DFT results

CdZnSeTe (P3m1) / PBEsol / density 5.682 g/cm³ / mean distance to the nearest neighbour 2.588 Å / lattice constant a 4.264 Å / lattice constant c 7.133 Å / mean distance from the Zn site to its 4 nearest neighbours 2.571 Å
ordered Nb0.5Ta0.5C (P4/mmm, #123) / PBE / density 11.02 g/cm³ / mean distance to the nearest neighbour 2.237 Å / lattice constant a 3.168 Å / lattice constant c 4.474 Å / mean distance from the Nb site to its 6 nearest neighbours 2.239 Å
LaLuTi2O6 (I-42m, #121) / r2SCAN / density 7.201 g/cm³ / mean distance to the nearest neighbour 2.073 Å / lattice constant a 5.433 Å / lattice constant c 7.900 Å / mean distance from the Ti site to its 6 nearest neighbours 1.991 Å
CdHgZnTe3 (Cc, #9) / PBE / density 6.237 g/cm³ / mean distance to the nearest neighbour 2.737 Å / lattice constant a 7.929 Å / lattice constant b 13.70 Å / lattice constant c 7.931 Å / β of the conventional cell 109.8 °
Cs3HI2 (P4/mmm, #123) / PBE+D3(BJ) / density 3.311 g/cm³ / mean distance to the nearest neighbour 3.472 Å / lattice constant a 5.247 Å / lattice constant c 11.90 Å / mean distance from the Cs site to its first shell of neighbours 3.593 Å
MoSeTe (P63mc) / rev-vdW-DF2 / density 7.355 g/cm³ / mean distance to the nearest neighbour 2.610 Å
Ag2HN (R3m, #160) / r2SCAN / density 7.225 g/cm³ / mean distance to the nearest neighbour 1.657 Å / lattice constant a 4.082 Å / lattice constant c 11.03 Å / mean distance from the Ag site to its first shell of neighbours 2.610 Å
Nb4WCN4 (R3m, #160) / PBE / density 9.556 g/cm³ / mean distance to the nearest neighbour 2.180 Å / lattice constant a 3.140 Å / lattice constant c 38.06 Å / mean distance from the W site to its 6 nearest neighbours 2.172 Å
Pb3SeTe2 (P3m1, #156) / PBE / density 5.988 g/cm³ / mean distance to the nearest neighbour 3.013 Å / lattice constant a 4.481 Å / lattice constant c 15.24 Å / mean distance from the Pb site to its 4 nearest neighbours 3.145 Å
ordered Ba0.5Sr0.5Hf0.5Ti0.5O3 (F-43m, #216), -1.6% biaxial strain in the (001) plane / PBEsol / density 7.053 g/cm³ / mean distance to the nearest neighbour 2.130 Å / shortest distance from Sr to its first shell of neighbours 2.811 Å / longest distance from Sr to its first shell of neighbours 2.848 Å / strain normal to the (001) plane 0.947 %
CrHfCN (P4/mmm, #123) / PBEsol / density 10.26 g/cm³ / mean distance to the nearest neighbour 2.166 Å / lattice constant a 3.063 Å / lattice constant c 4.426 Å / mean distance from the Hf site to its 6 nearest neighbours 2.181 Å
HfNi3Si2Ge2 (Pm, #6), at 3 GPa / PBEsol / density 8.216 g/cm³ / mean distance to the nearest neighbour 2.352 Å / mean distance from the Ni site to its 7 nearest neighbours 2.447 Å